The Y_{Zn} defect in ordered Mg₀.₂₅Zn₀.₇₅Se in P4̄3m (alloy with ordered site occupancies) was studied in DD-RSH-CAM, where its shortest Y–Se bond length, q = +1 equals 2.69 Å and its yttrium displacement from the lattice site in the +1 charge state equals 0.01 Å.